First-principles data

## Co3 Fe1 Pd3 [No. 44]
DFT (LDA) results
magnetic moment per atom: 1.3 μB/atom

## MnAl [Pm-3m], (110) surface, 6.2 Å film
DFT (r2SCAN) results
magnetic moment per atom: 1.8 μB/atom